Simulation summary

1. WOBr2I2 (space group P-1, #2), P-1-type order, 57% pairs of dissimilar atoms: LDA (remark: doubtful: it includes the strain energy of another functional's geometry) energy per atom referenced to the C2/m atomic arrangement 7.281 meV atom⁻¹